DFT results

(001)-oriented polar orthorhombic ZrO2 (space group Pca2_1) between short-circuited (110)-oriented molybdenum electrodes, 8 cation planes thick, bcc Mo strained to fit the film, abrupt single-domain model, polarization counted from cubic fluorite, with 1 O added for each outermost cation at its top interface, polarized away from the top interface / RPBE on r2SCAN+rVV10 geometries (remark: not checked against measurements) / out-of-plane electric field in the film (negative when opposite to the polarization) -1.3 MV/cm
short-circuited IrO2(100)/Hf0.5Zr0.5O2(001)/IrO2(100) capacitor with O-terminated electrodes and monoclinic P21/c Hf0.5Zr0.5O2, 8 cation planes thick, ordered alloy, clamped to the polar phase's lattice, twofold axis a along the polar phase's long axis, rutile IrO2 strained to fit the film, abrupt single-domain model / LDA on r2SCAN+rVV10 geometries (remark: not checked against measurements) / absolute value of the out-of-plane field Ez in the film 1.3 MV/cm
a shorted capacitor of polar (Pca21) Hf0.5Zr0.5O2 (111) between Rh(111) electrodes, 6 cation planes thick, ordered alloy, fcc Rh strained to fit the film, abrupt single-domain model, polarization counted from cubic fluorite, with 1 O added for each outermost cation at its top interface, polarized away from the top interface / RPBE on r2SCAN+rVV10 geometries (remark: not checked against measurements) / out-of-plane electric field in the film (negative when opposite to the polarization) -3.8 MV/cm
MFM capacitor at 0 V (ferroelectric: Pca21 Hf0.5Zr0.5O2 (111), both electrodes: Pt (111)), 6 cation planes thick, ordered alloy, fcc Pt strained to fit the film, abrupt single-domain model, polarization counted from cubic fluorite, with 1/2 O added and 1/2 H added for each outermost cation at its top interface, polarized away from the top interface / RPBE on r2SCAN+rVV10 geometries (remark: not checked against measurements; an electrode reconstructed) / out-of-plane electric field in the film (negative when opposite to the polarization) -3.5 MV/cm
(111)-oriented polar orthorhombic ZrO2 (space group Pca2_1) between short-circuited (0001)-oriented ruthenium electrodes, 6 cation planes thick, hcp Ru strained to fit the film, abrupt single-domain model, polarization counted from cubic fluorite, with 1/2 F added for each outermost cation at its top interface, polarized toward the top interface / TASK on r2SCAN+rVV10 geometries (remark: not checked against measurements; rough, as the potential in the film isn't linear; the film became distorted at an interface) / out-of-plane electric field in the film (negative when opposite to the polarization) 1.6 MV/cm
polar Pca2_1 ZrO2(001) slab between the N faces of two HfN(111) electrodes shorted together, d = 8 cation planes, B1-phase HfN strained to be commensurate with the film, one domain, abrupt junctions, P referred to the cubic fluorite parent phase / TASK on r2SCAN+rVV10 geometries (remark: not checked against measurements; an electrode reconstructed) / out-of-plane electric field in the film (negative when opposite to the polarization) -0.3 MV/cm
(001)-oriented polar orthorhombic Hf0.5Zr0.5O2 (space group Pca2_1) between short-circuited (110)-oriented molybdenum electrodes, 8 cation planes thick, ordered alloy, bcc Mo strained to fit the film, abrupt single-domain model, polarization counted from cubic fluorite, with Mo in place of all the outermost cations and 1 O added for each outermost cation at its top interface, polarized away from the top interface / TASK on r2SCAN+rVV10 geometries (remark: not checked against measurements; sensitive to spin; the film became distorted at an interface) / out-of-plane electric field in the film (negative when opposite to the polarization) -8.2 MV/cm
w-AlN(0001) capacitor (Pt(111) electrodes, shorted, V = 0), 8 cation planes thick, fcc Pt strained to fit the film, single domain, with 1/3 F added for each outermost cation at its top interface, polarized away from the top interface / PBEsol on r2SCAN+rVV10 geometries (remark: not checked against measurements; an interface reacted) / out-of-plane electric field in the film (negative when opposite to the polarization) 2.4 MV/cm
a shorted capacitor of wurtzite Al0.67Sc0.33N (0001) between Pt(111) electrodes, 8 cation planes thick, ordered alloy with zigzag chains of the rarer cation, fcc Pt strained to fit the film, abrupt single-domain model, with Ru in place of the metal of the electrode's first plane at its top interface, polarized toward the top interface / r2SCAN+rVV10 (remark: not checked against measurements) / out-of-plane electric field in the film (negative when opposite to the polarization) 0.2 MV/cm
(001)-oriented polar orthorhombic ZrO2 (space group Pca2_1) between short-circuited (110)-oriented tungsten electrodes, 8 cation layers in the film, W (bcc, Im-3m) strained to the film's in-plane lattice, sharp-interface monodomain model, P defined with respect to cubic fluorite / PBEsol on r2SCAN+rVV10 geometries (remark: not checked against measurements) / out-of-plane electric field in the film (negative when opposite to the polarization) 1.8 MV/cm
polar Pca2_1 Hf0.5Zr0.5O2(001) slab between the Ti faces of two TiN(111) electrodes shorted together, 8 cation planes thick, ordered alloy, rock-salt TiN strained to fit the film, abrupt single-domain model, polarization counted from cubic fluorite, with Ta in place of all the outermost cations and 1/2 O added for each outermost cation at its top interface, polarized away from the top interface / RPBE on r2SCAN+rVV10 geometries (remark: not checked against measurements; the film became distorted at an interface) / out-of-plane electric field in the film (negative when opposite to the polarization) -4.9 MV/cm
a shorted capacitor of wurtzite Al0.67Sc0.33N (0001) between Ti-ended TiN(111) electrodes, 8 cation planes thick, ordered alloy with zigzag chains of the rarer cation, rock-salt TiN strained to fit the film, single domain, with Al in place of the metal of the electrode's first plane at its top interface, polarized away from the top interface / r2SCAN+rVV10 (remark: not checked against measurements; the electrode is strained by up to 5.6%; an interface reacted) / out-of-plane electric field in the film (negative when opposite to the polarization) 6.5 MV/cm